Calculated properties

1. NiNb<sub>2</sub>N<sub>4</sub> (space group C2/m): r2SCAN meta-GGA largest atomic moment 1.05 μB, magnetisation 0.00 T, size of the spin polarisation at Fermi level 0.00 %, lead of parallel spins over the best other order -9 meV per magnetic atom
2. CoMn<sub>2</sub>O<sub>5</sub> (space group Cmcm): r²SCAN+U net moment 0.00 μB/atom
3. GeSb2O7 (space group Pnma): r²SCAN+rVV10 volume 11.8 Å³/atom
4. WFe<sub>2</sub>Be (space group Fm-3m): r2SCAN meta-GGA volume 11.7 Å³/atom
5. Sr<sub>2</sub>ScO<sub>3</sub> (space group Immm): r2SCAN meta-GGA shear modulus 63 GPa, Young's modulus 156 GPa
6. MnFeGa<sub>2</sub> (space group Pmmn): r2SCAN meta-GGA net moment 0.00 μB/atom
7. Ga<sub>2</sub>TiS<sub>5</sub> (space group P2<sub>1</sub>/m), no spin: r²SCAN+rVV10 calculated least direct gap 0.13 eV
8. MnNiAs (space group Pnma): r2SCAN meta-GGA bulk modulus 125 GPa